Simulation summary

crystal	symmetry	case	functional	remark	isotropic hyperfine coupling constant of ¹⁷⁷Hf [MHz]	¹⁷⁷Hf anisotropic hyperfine parameter b (A∥ = a + 2b) [MHz]
monoclinic HfO₂	#14	complex formed by Si substituting for Hf and C substituting for O (Si_Hf–C_O), charge -1, spin 1/2, on the O site with 4 Hf at a mean 2.20 Å, about C1 symmetry, nucleus: Hf with 6 O at 2.02 to 2.31 Å and 1 C at 2.33 Å, 2.33 Å from the atom with the most spin	PBEsol on HSE06 geometries	this charge is never the stable one; the isotropic part lacks core polarization	11.6	2.75